an extra O atom in amorphous Ti35Al15N50, mean over cells, without zero-point energy | RPBE on rescaled r²SCAN geometries (remark: not checked against measurements; the glass itself settled at a saddle, which makes this unsure; a most stable site has a host atom moved to another place, and a lower one may have been missed; leaves out a cell with no converged saddle; for H in metallic glasses such barriers are mostly above the measured ones; a learned potential made the glass) | activation energy of the diffusion coefficient: 2.90 eV
Si (Fd-3m), cleavage through a sheet of Zn on Si sites in the (111) plane, 1.95 Zn per nm² or 1 per 4 primitive cells of the plane, neutral cell, cut between atomic planes 2.36 Å apart | r²SCAN | rigid decohesion energy at an opening of 2.2 Å: 2.727 J/m^2 | unrelaxed W_sep at large separation: 2.852 J/m^2
interstitial boron just below the aluminum-terminated (001) surface of θ-phase CuAl2, energetically most favourable site 2.15–4.3 Å into the slab, at 1.4 B atoms per square nanometre | RPBE on rescaled rev-vdW-DF2 geometries (remark: the same calculation in rev-vdW-DF2 missed its lab check on pure metals) | absorption energy of B relative to BH3(g) − 3/2 H2(g) (negative = exothermic): 0.30 eV | energy relative to the adsorbed state B*: 0.26 eV
gas-phase reaction TeH(tBu) → TeH + tBu | a collision-limit estimate on ωB97M-V//PBE0-D3(BJ) (remark: not checked against measurements; spin-orbit coupling is treated only roughly) | log₁₀ of the upper-bound high-pressure-limit rate coefficient in s⁻¹ at 200 °C: -2.8 | log₁₀ of the upper-bound high-pressure-limit rate coefficient in s⁻¹ at 300 °C: 0.8 | log₁₀ of the upper-bound high-pressure-limit rate coefficient in s⁻¹ at 400 °C: 3.3
BHI2 adsorbed on Mo(321) | RPBE//rev-vdW-DF2 (remark: the same calculation in rev-vdW-DF2 missed its lab check; some starts fell apart, so it may be short-lived) | adsorption energy E_ads (negative = bound): -0.53 eV | formation energy (gas-phase references: HI, BH3, H2): -1.68 eV
CuH* on Cu(111) | optB88-vdW//rev-vdW-DF2 (remark: the same calculation in rev-vdW-DF2 missed its lab check) | E_form (ref. Cu(s), H2(g)): 0.86 eV
amorphous Nb2O5, one Ar atom, at one cell's lowest site, centred 2.61 Å from the nearest atom of the undisturbed glass, closest contact Ar to O 2.77 Å | r²SCAN+rVV10 (remark: not checked against measurements; a learned potential made the glass) | E(host + dissolved gas) − E(host) − E(free gas): 0.22 eV | ZPE correction to the solution energy: 0.03 eV
a free-standing (101) film of 4 cation layers cut from anatase (I41/amd) TiO2, 2×1 cell, with 2 HCl taken up on each face per 39 Å² cell | r²SCAN+rVV10 (remark: not checked against measurements; sensitive to the arrangement of H) | absolute electrostatic potential energy difference between the vacuum regions on either side of the slab: 0.00 eV | ionisation energy minus that of the adsorbate-free film (taken from the bulk valence band edge, mean of both sides): 0.71 eV
bare α-Al2O3(0001), ordered monolayer of the thiol C10H5F17S (R-SH → RS* + H*, R = 1H,1H,2H,2H-perfluorodecyl, H* on a surface anion) | r²SCAN+rVV10 on rev-vdW-DF2 geometries (remark: this kind of calculation missed its lab check; at one density or more, a surface atom has sunk, which raises the work function, and another form may be as low) | SAM packing density with the lowest energy per adsorbate (2.04 vs 2.56 vs 3.41): 2.04 molecules/nm²
interstitial O near the interface of HfO2/SiO2 on Si(001), 0.6 Å into the Si from interface 1, the upper (001) face of Si against SiO2, bonded to 2 Si at charge 0, bonded to 2 Si at charge -2, Fermi level at the VBM of Si, against O2 molecules | HISS (remark: one site in one model; not checked against measurements) | formation energy of the -1 charge state: 0.13 eV | formation energy of the -2 charge state: 1.25 eV
clean Ru(0001), reaction [C2H5O]* + Hf(NEtMe)4 → NEtMe* + [C2H5O]Hf(NEtMe)3 (Hf(NEtMe)4 = tetrakis(ethylmethylamido)hafnium) at a full inhibitor layer of ethanol (bound by EtOH → C2H5O* + ½ H2; 5.7 per nm²), less one molecule per cell,, in-plane cell area 1.57 nm² | optB88-vdW//r²SCAN+rVV10 (remark: not checked against measurements; an unconfirmed saddle; the top may be a constrained point on the way into the layer) | transition-state energy referenced to the reactants at infinite separation: 0.71 eV | activation barrier from the adsorbed state: 1.69 eV
the gas-phase reaction AlH(CH3)2 → Al(CH3)2 + H | optB88-vdW//PBE0-D3(BJ) (remark: not checked against measurements) | enthalpy of reaction at 298 K: 346.4 kJ mol⁻¹
the aqueous cleavage of the Si-Si bond of Si(OH)3-SiH3 (a cluster model of silicon) by water, 6 further explicit waters, in pure water, associative path | ωB97M-V/SMD//B3LYP-D4 (remark: this method missed its lab check) | gas-phase electronic contribution to the activation free energy at 25 °C: 35.9 kJ mol⁻¹ | continuum solvation contribution to the Gibbs energy of activation at 25 °C: 2.0 kJ mol⁻¹ | ΔZPE term of the free-energy barrier ΔG‡ at 25 °C: 4.2 kJ mol⁻¹ | thermal correction to ΔH‡ at 25 °C (ZPE not included): -2.3 kJ mol⁻¹ | contribution of the entropy of activation to ΔG‡ at 25 °C (−TΔS‡): 51.0 kJ mol⁻¹
oxygen vacancy near the a-SiO2/a-InGaZnO4 interface (model 2), 2.1 Å into the amorphous InGaZnO4 from interface 2, total charge 0, reaction: the O vacancy + H2 → 2 H on its cations | RPBE + transition-state theory with a kT/h prefactor (remark: one path at one site in one model; the H2 is bound to the site; not checked against measurements) | log10 of the backward rate constant in s⁻¹, including ZPE correction, at 125 °C: 4.7 | log10 of the backward rate constant in s⁻¹, including ZPE correction, at 400 °C: 8.3
Mn-substituted wurtzite ZnO (8.33% cation-site substitution), cell and ions relaxed to zero stress, single Zn44Mn4O48 SQS cell | HSE06 (remark: not checked against measurements) | c-axis longitudinal acoustic velocity with piezoelectric stiffening: 6.42 km s⁻¹
alpha-quartz silicon dioxide, H_{i}–Mg_{Si} pair, charge 0, spin 1/2, about C1 symmetry, nucleus: Mg with 4 O at 1.80 to 1.99 Å, part of the defect, 1.89 Å from the atom with the most spin | PBEsol on HSE06 geometries (remark: the isotropic part lacks core polarization) | ²⁵Mg isotropic hyperfine coupling constant: 3.44 MHz | magnesium-25 anisotropic HFCC b defined by A∥ = a_iso + 2b: 0.17 MHz
amorphous indium gallium zinc oxide with an atomic ratio of In:Ga:Zn = 5:1:3, O atom (bonded to 3 In and 1 Zn at 2.10 to 2.33 Å), defect-free, melt-quenched sample 4 | r²SCAN (remark: such values missed their lab check; a learned potential made the glass) | ¹⁷O C_Q: -2.03 MHz | η (EFG): 0.57
CoH(PF3)2 adsorbed on the Al/Co-terminated CoAl(110) surface | rev-vdW-DF2 (remark: this method missed its lab check; some starts fell apart, so it may be short-lived) | E_f (vs. Co(s), HF(g), PH3(g), H2(g)): -5.14 eV
the aqueous cleavage of the Si-Si bond of SiH2(OH)-Si(SiH3)(GeH3)2 (a cluster model of SiGe) by water, 3 further explicit waters, in pure water, a second alternative to the lowest path found, associative path | PBE0-D3(BJ)/SMD//B3LYP-D4 (remark: this method missed its lab check; the vibrations don't confirm a saddle) | ΔG‡ at 25 °C (maximum rise in G from the reactants or any prior minimum): 82.0 kJ mol⁻¹
the gas-phase reaction Ti(NHEt)(NMe2)3 → Ti(NH2)(NMe2)3 + C2H4 | ωB97M-V//PBE0-D3(BJ) (remark: not checked against measurements) | enthalpy of reaction at 298 K: 68.6 kJ mol⁻¹ | G(products) − G(reactants) at 298 K and 1 bar: 19 kJ mol⁻¹ | G(products) − G(reactants) at 500 K and 1 bar: -18 kJ mol⁻¹ | G(products) − G(reactants) at 700 K and 1 bar: -55 kJ mol⁻¹
a-In-Zn-O (cation ratio In:Zn = 1:2), Zn atom (bonded to 4 O; 3.86 Å from the defect) at an O vacancy (charge 0; the missing O was bonded to 2 In and 2 Zn; nearest metals In at 2.0 Å, Zn at 2.0 Å, Zn at 2.1 Å, In at 2.4 Å and Zn at 3.4 Å) | r²SCAN (remark: not checked against measurements; a learned potential made the glass; it may ionize in a larger cell; with the core hole its sign may differ) | Zn 1s BE shift (initial state only) vs. mean Zn BE of the defect-free film: -0.06 eV | initial-state ΔBE(Zn 1s) vs. the same atom without the defect: 0.07 eV
the Σ9 (110) twist grain boundary in bcc Nb | r²SCAN (remark: not checked against measurements) | work of separation from the relaxed surface energies of the pristine crystal: 3.89 J/m^2 | bulk cleavage energy on the grain boundary planes: 4.45 J/m^2
reaction Ni(EtCp)* → Ni* + (EtCp)* on Ni(111) | optB88-vdW//rev-vdW-DF2 (remark: this method puts whole depositions too far uphill) | reaction energy at infinite separation of the adsorbed species: 0.36 eV
the gas-phase reaction SnH3(iBu) → SnH3 + iBu | PBE0-D3(BJ) | Sn-C bond length to the leaving ligand in the reactant: 2.154 Å | total WMBO to the leaving ligand: 0.91 | relaxed force constant of the breaking bond: 206 N/m | QTAIM charge of the leaving ligand in the reactant: -0.33 e | electronic dissociation energy to unrelaxed fragments: 311 kJ mol⁻¹
amorphous In-Ga-Zn oxide (In:Ga:Zn = 1:1:4), Ga atom (bonded to 4 O at 1.82 to 1.90 Å), defect-free, quenched sample 4 | r²SCAN with semicore states (remark: such values missed their lab check; a learned potential made the glass) | ⁷¹Ga quadrupolar coupling constant C_Q: -20.6 MHz
a-In-Ga-Zn-O (In:Ga:Zn = 2:2:1) containing an H_i defect, simulation cell of 168 atoms, sample ID 6, Fermi level at the conduction band bottom, energies vs. ½H2 | HSE06 (remark: a learned potential made the glass; the activation energy is too high, to judge by measurements; corrected for the glass's own relaxation) | formation plus migration energy for long-range diffusion, from the lowest-energy site, charge state +1: 0.14 eV
indium(III) antimonide (InSb) (F-43m), In-site Ge at the (111) ISF, q = +1 | r²SCAN (VASP) | Bader charge of Ge at the site nearest the fault plane: 0.1 e | minimum Ge–Sb separation for the site nearest the fault plane: 2.706 Å | off-site shift Δr(Ge) at the site closest to the fault: 0.01 Å | net atomic charge of Ge from Bader analysis, far from the fault: 0.1 e | smallest germanium–antimony separation well away from the fault: 2.709 Å | off-center displacement of Ge far from the fault: 0.00 Å
InGaZnO4 in the amorphous state, Zn atom (bonded to 4 O at 1.93 to 2.15 Å), defect-free, melt-quenched sample 2 | r²SCAN (remark: such values missed their lab check; a learned potential made the glass; the sign means little, as η is near 1) | ⁶⁷Zn quadrupolar coupling constant C_Q: -23.8 MHz | η (EFG): 0.97
gas-phase dissociation Ta(NtBu)(NEt2) → Ta(NEt2) + NtBu | PBE0-D3(BJ)//ωB97X-D3(BJ) (remark: not checked against measurements) | dissociation energy at 0 K: 5.85 eV
wz-Al0.67Sc0.33N with Ge and compensating vacancies on 18.8% and 6.25% of the cation lattice sites, respectively, zero stress, single Al20Sc16Ge9N48 SQS, monodomain state | r²SCAN (remark: not checked against measurements) | e33 piezoelectric coefficient: 2.48 C m⁻² | e31 piezoelectric coefficient: -0.46 C m⁻² | e15 piezoelectric coefficient: -0.20 C m⁻² | e31,eff of a substrate-clamped thin film: -1.87 C m⁻²
SiH2 surface species on a Mo3Si(110) slab with silicon termination | optB88-vdW//rev-vdW-DF2 (remark: the same calculation in rev-vdW-DF2 missed its lab check) | formation energy referenced to gas-phase SiH4 and H2: -0.86 eV
1L-MoS2/1L-WS2/1L-MoS2 (AbA CaC AbA), stacking written from the bottom layer up, anion sites capitalized, lattice mismatch fully accommodated by strain | LDA (remark: not checked against measurements) | distance between neighboring atomic planes at the interface of layers 1 and 2 from the bottom: 2.916 Å | distance between neighboring atomic planes at the interface of layers 2 and 3 from the bottom: 2.916 Å